Computed values

compound  system  theory  result
alpha-quartz SiO2  H-vacancy pair (H_{i}–V_{Si})  PBE0  complex binding energy (positive = bound) for V_{Si}⁰ + H_{i}⁺ → (V_{Si}–H_{i})⁺ 1.84 eV; complex binding energy (positive = bound) for V_{Si}⁻ + H_{i}⁺ → (V_{Si}–H_{i})⁰ 3.83 eV
monoclinic Ga2O3  Mg-Hf pair (MgGa–HfGa)  HSE06  complex binding energy (positive = bound) for Fermi level at the host's own trapped hole's level 0.09 eV; complex binding energy (positive = bound) for EF at midgap 0.56 eV; complex binding energy (positive = bound) for EF at the CBM 0.56 eV; complex binding energy (positive = bound) for neutral pair from neutral constituents 3.95 eV